We ran rev-vdW-DF2 on a thin (0001)-oriented layer of Ag2Pt3 (slab thickness of about 12 Å) and found that its calculated band gap is 0.00 eV.
When Ag4Si (space group No. 114) is calculated with HSEsol, the calculated band gap is 0.00 eV.
When the (001) surface of Mg2SiO4 (space group Fddd) (5.4 Å film) is calculated with HSE, the calculated band gap is 4.95 eV. In experiments on bulk Mg2SiO4 (forsterite, olivine, Pnma), the band gap is 8.8 eV (approximate).
We ran LDA on a thin (001)-oriented layer of SiTaZr (roughly 7 angstroms thick, using the ordered phase's crystallographic axes, outermost zirconium atoms replaced by hafnium) and found that its calculated band gap is 0.00 eV.
We ran HSE on a (001) slab of BaHfS3 (space group No. 62) (film thickness 3.5 Å) and found that its calculated band gap is 1.59 eV.
When a thin (010)-oriented layer of Ga2PtY2 (roughly 8 angstroms thick, using the ordered phase's crystallographic axes, outermost gallium atoms replaced by aluminum) is calculated with HSE, the calculated band gap is 0.00 eV.
When the (001) surface of Ni3In4 (space group C2/m) (4.9 Å film) is calculated with HSE, the calculated band gap is 0.00 eV.
When the (10-10) surface of Ca2Cu3Ga (space group P63/mmc) (4.6 Å film) is calculated with HSE, the calculated band gap is 0.00 eV.